Calculated properties

| Compound | Space group | System | Theory | Remark | Result |
|---|---|---|---|---|---|
| wurtzite AlN | P63mc | Be on Al's site next to Ca on Al's site, in its lowest form at each charge | HSE06 | not checked against measurements | (0/1−) CTL above the VBM 1.03 eV; dε(0/-1)/dP, referenced to the VBM 7 meV/GPa; pressure coefficient of E_C − ε(0/-1) 37 meV/GPa |
| rutile (titanium(IV) oxide) | - | molybdenum-for-titanium substitution, spin state with total moment 1 μB for defect charge +1 and 2 μB for defect charge 0 | HISS | depends on the cell's size; this method missed its lab check | (1+/0) CTL above the VBM 2.83 eV; (1+/0) CTL below the CBM 1.33 eV |
| A-type lanthanum sesquioxide | - | nickel-for-lanthanum substitution, spin state with total moment 5 μB for defect charge +2 and 4 μB for defect charge +1 | DD-r2SCAN | the same atoms are lower as another defect; the spin is unsure; the host itself traps this carrier about as well | (2+/1+) CTL above the VBM 1.16 eV; (2+/1+) CTL below the CBM 4.87 eV |
| 1T-hafnium(IV) sulfide | P-3m1 | bismuth-for-sulfur substitution | r2SCAN+rVV10 with HSE06 band edges | not converged with the cell's size; spin-orbit coupling matters here, and is left out; a charge may not be stable; an unsure finite-size correction; this method missed its lab check | (5+/4+) CTL above the VBM 0.23 eV; (5+/4+) CTL below the CBM 1.62 eV |
| monoclinic ordered Sc0.125Al0.875N | Cm | platinum-for-aluminum substitution, ordered compound, not a random alloy, Wyckoff site 2a, 4 × N at d_avg = 1.91 Å | G0W0@r2SCAN + r2SCAN relaxation energies | spin-orbit coupling matters here, and is left out; less sure for a partly filled d or f shell; a charge may not be stable; an unsure finite-size correction; the carriers may be the host's own; the host's gap may be too narrow; not converged with the cell's size; not checked against measurements | (3+/2+) CTL above the VBM 0.14 eV |
| one additional Ir atom in an amorphous SiO2 network carrying one OH group per six Si atoms | - | average of the lowest-energy sites of the cells | PBEsol on r2SCAN geometries | not checked against measurements; the glass is a bond-switching model; inside a band | (3+/2+) CTL above the VBM -0.26 eV |
| zinc-blende GaAs | F-43m | Os on Ga's site, in its lowest form at each charge | HSE06 | - | (1+/0) CTL above the VBM 0.82 eV; dε(+1/0)/dP, referenced to the VBM -6 meV/GPa; pressure coefficient of E_C − ε(+1/0) 123 meV/GPa |
| periclase (magnesium monoxide) | - | complex of a gallium-for-magnesium substitution and a fluorine-for-oxygen substitution, ground-state configuration in each charge state | HSE06 | the pair may not be bound; not checked against measurements | (2+/0) CTL above the VBM 4.70 eV; dε(+2/0)/dP, referenced to the VBM 27 meV/GPa; pressure coefficient of E_C − ε(+2/0) 38 meV/GPa |
| monoclinic ordered Ga0.125Al0.875N | Cm | rhenium-for-aluminum substitution, ordered alloy, Wyckoff position 4b, coordinated by 4 N at an average distance of 1.89 Å | r2SCAN with HSE06 band edges | spin-orbit coupling matters here, and is left out; less sure for a partly filled d or f shell; an unsure finite-size correction; the host's gap may be too narrow | (3+/2+) CTL above the VBM 0.71 eV; (3+/2+) CTL below the CBM 4.52 eV |
| α-aluminum(III) oxide | - | complex of a zirconium-for-aluminum substitution and a chlorine-for-oxygen substitution, ground-state configuration in each charge state | r2SCAN | the pair may not be bound; not checked against measurements | (2+/1+) CTL above the VBM 4.74 eV; dε(+2/+1)/dP, referenced to the VBM 7 meV/GPa; pressure coefficient of E_C − ε(+2/+1) 43 meV/GPa |
| cubic diindium trioxide | - | tellurium-for-oxygen substitution, spin state with total moment 0 μB for defect charge +4 and 1 μB for defect charge +3 | HSE06 | it has rearranged away from the named sites; one charge is never the lowest (negative U) | (4+/3+) CTL above the VBM 2.00 eV; (4+/3+) CTL below the CBM 0.60 eV |
| orthorhombic ordered Mg0.5Zn0.5O | Pmc2_1 | germanium-for-zinc substitution, ordered phase of the alloy | DD-RSH-CAM | the host's gap may be too wide | (2+/0) CTL above the VBM 4.97 eV; (2+/0) CTL below the CBM 0.76 eV |
| stibnite diantimony trisulfide | - | phosphorus interstitial | DD-RSH-CAM | a lower state may be missing; this method missed its lab check | (3+/1+) CTL above the VBM 0.98 eV; (3+/1+) CTL below the CBM 0.83 eV; (1+/1−) CTL above the VBM 1.11 eV; (1+/1−) CTL below the CBM 0.70 eV |
| InGaZnO4 | P2/m | interstitial O next to interstitial O, with its cations ordered, net spin 0 μB at charge +2 and 1 μB at charge +1, in a metastable form at charge +2 | DD-r2SCAN | one charge is never the lowest (negative U); the pair isn't bound at some charges | (2+/1+) CTL above the VBM 0.60 eV; (2+/1+) CTL below the CBM 3.48 eV |
| BN | F-43m | Be on B's site next to interstitial H, in its lowest form at each charge | r2SCAN | the pair may not be bound; not checked against measurements | (0/2−) CTL above the VBM 4.34 eV; dε(0/-2)/dP, referenced to the VBM 8 meV/GPa; pressure coefficient of E_C − ε(0/-2) -5 meV/GPa |
| monoclinic YAl3N4 | Cm | rhodium-for-yttrium substitution, ordered phase of the alloy | HSE06 | less sure for a partly filled d or f shell; the host's gap may be too narrow | (2+/1+) CTL above the VBM 0.80 eV; (2+/1+) CTL below the CBM 2.93 eV; (1+/0) CTL above the VBM 1.71 eV; (1+/0) CTL below the CBM 2.02 eV; (0/1−) CTL above the VBM 2.38 eV; (0/1−) CTL below the CBM 1.35 eV |
| ferroelectric lithium metaniobate | R3c | palladium interstitial | HSE06 | a lower state may be missing; less sure for a partly filled d or f shell; a charge may not be stable; the host's gap is unsure; the guest may have taken a host atom's site; this method missed its lab check | (4+/3+) CTL above the VBM 2.35 eV; (4+/3+) CTL below the CBM 2.78 eV; (3+/2+) CTL above the VBM 2.40 eV; (3+/2+) CTL below the CBM 2.73 eV; (2+/1+) CTL above the VBM 3.45 eV; (2+/1+) CTL below the CBM 1.68 eV |
| cubic dysprosium sesquioxide | Ia-3 | silver-for-dysprosium substitution, 8a site, CN = 6 (O), d_avg = 2.28 Å | DD-RSH-CAM | less sure for a partly filled d or f shell; a charge may not be stable; the host's gap may be too wide | (2+/1+) CTL above the VBM 1.63 eV; (2+/1+) CTL below the CBM 5.10 eV; (1+/0) CTL above the VBM 1.76 eV; (1+/0) CTL below the CBM 4.97 eV |
| tausonite (strontium titanium trioxide) | - | silver interstitial | DD-RSH-CAM | a lower state may be missing; less sure for a partly filled d or f shell; this method missed its lab check | (3+/2+) CTL above the VBM 1.46 eV; (3+/2+) CTL below the CBM 2.81 eV; (2+/1+) CTL above the VBM 2.11 eV; (2+/1+) CTL below the CBM 2.16 eV |
| beta-gallium sesquioxide | - | sulfur-for-oxygen substitution, O site in a shell of 3 Ga, mean radius 1.91 Å, charge states +4 and +3 with net moments of 0 μB and 1 μB respectively, the +4 state being metastable | r2SCAN | it has rearranged away from the named sites; the same atoms are lower as another defect; one charge is never the lowest (negative U); this method missed its lab check | (4+/3+) CTL above the VBM 0.67 eV; (4+/3+) CTL below the CBM 2.35 eV |
| cubic zinc telluride | F-43m | tin-for-zinc substitution, ground-state configuration in each charge state | HSE06 | not checked against measurements | (1+/0) CTL above the VBM 1.03 eV; dε(+1/0)/dP, referenced to the VBM 20 meV/GPa; pressure coefficient of E_C − ε(+1/0) 89 meV/GPa |
| normal spinel magnesium aluminium oxide | - | ruthenium interstitial | G0W0@r2SCAN + r2SCAN relaxation energies | a lower state may be missing; less sure for a partly filled d or f shell; a charge may not be stable; the host's gap may be too narrow; not converged with the cell's size; not checked against measurements | (2+/1+) CTL above the VBM 5.66 eV; (1+/0) CTL above the VBM 6.03 eV |
| beta-trisilicon tetranitride | - | complex of a missing nitrogen atom and a titanium-for-silicon substitution, N site in a shell of 3 Si, mean radius 1.73 Å, charge states +3 and +2 with net moments of 0 μB and 1 μB respectively, the +2 state being metastable | DD-r2SCAN | it has rearranged away from the named sites; one charge is never the lowest (negative U) | (3+/2+) CTL above the VBM 1.65 eV; (3+/2+) CTL below the CBM 5.30 eV |
| cubic ordered Mg0.75Cd0.25Te | P-43m | silver interstitial, ordered phase of the alloy | DD-RSH-CAM | a lower state may be missing; the guest may have taken a host atom's site; spin-orbit coupling matters here, and is left out; less sure for a partly filled d or f shell; this method missed its lab check | (1+/1−) CTL above the VBM 2.88 eV; (1+/1−) CTL below the CBM 0.47 eV |
| ordered Hf0.5Zr0.5O2 | Pc | silver-for-hafnium substitution, spin state with total moment 1 μB for defect charge 0 and 0 μB for defect charge -1 | DD-r2SCAN | - | (0/1−) CTL above the VBM 1.51 eV; (0/1−) CTL below the CBM 4.82 eV |
| alpha-quartz germanium(IV) oxide | - | hydrogen interstitial, spin state with total moment 1 μB for defect charge 0 and 0 μB for defect charge -1 | DD-r2SCAN | one charge is never the lowest (negative U) | (0/1−) CTL above the VBM 5.81 eV; (0/1−) CTL below the CBM 2.02 eV |
| monoclinic diarsenic triselenide | C2/m | vanadium-for-arsenic substitution, Wyckoff letter i, multiplicity 4, bonded to 6 Se, mean bond length 2.68 Å | r2SCAN+rVV10 with HSE06 band edges | less sure for a partly filled d or f shell; a charge may not be stable; this method missed its lab check | (0/1−) CTL above the VBM 0.80 eV; (0/1−) CTL below the CBM 0.26 eV; (1−/2−) CTL above the VBM 1.01 eV; (1−/2−) CTL below the CBM 0.05 eV; (2−/3−) CTL above the VBM 1.02 eV; (2−/3−) CTL below the CBM 0.04 eV |
| extra Pb atom in OSG (SiCOH) in which one quarter of the bridges are CH2 | - | average of the lowest-energy sites of the cells | PBEsol on r2SCAN geometries | not checked against measurements; the glass is a bond-switching model | (2+/1+) CTL above the VBM 1.62 eV; (1+/0) CTL above the VBM 2.19 eV |
| C-type scandium sesquioxide | - | titanium interstitial | G0W0@r2SCAN + r2SCAN relaxation energies | a lower state may be missing; less sure for a partly filled d or f shell; an unsure finite-size correction; the host's gap may be too narrow; not converged with the cell's size; not checked against measurements | (4+/3+) CTL above the VBM 2.70 eV |
| Al_W-V_S defect pair in a free-standing 2H-WS2 monolayer | - | - | rev-vdW-DF2 | such values missed their lab check | (1+/0) CTL above the VBM 0.02 eV; (1+/0) CTL below the CBM 1.85 eV; charge-state transition energy E(+1/0) on the absolute vacuum scale -5.91 eV; (0/1−) CTL above the VBM 0.96 eV; (0/1−) CTL below the CBM 0.91 eV; charge-state transition energy E(0/-1) on the absolute vacuum scale -4.97 eV |
| free-standing 1T-SnS2 monolayer with Ge replacing Sn beside a V_S | - | - | dielectric-dependent range-separated hybrid r2SCAN | a charge is only barely stable; such values missed their lab check | (1−/2−) CTL above the VBM 3.47 eV; (1−/2−) CTL below the CBM 0.11 eV; charge-state transition energy E(-1/-2) on the absolute vacuum scale -4.55 eV |
| ZrSiO4 | I41/amd | Li on Si's site | HSE06 | the host's gap may be too narrow | (2+/1+) CTL above the VBM 1.37 eV; (2+/1+) CTL below the CBM 5.09 eV; (1+/0) CTL above the VBM 1.80 eV; (1+/0) CTL below the CBM 4.66 eV; (0/3−) CTL above the VBM 2.21 eV; (0/3−) CTL below the CBM 4.25 eV |